{"formula": "AuZn2", "sg": "I4/mmm", "case": "+2.25% uniaxial strain along [110]", "xc": "vdW-DF-cx", "volume [Å³ per atom]": 15.1}